Task: estimate the PET-OMat-S (machine-learned potential) result for HgCd2S2Se (space group P3m1) (remark: without LO-TO splitting).
Answer: ω_max(Γ) 268 cm^-1

Task: estimate the MACE-MPA-0+D3(BJ) (machine-learned potential) result for CdTiO2Cl2 (space group Pmm2) (remark: without LO-TO splitting).
Answer: ω_max(Γ) 497 cm^-1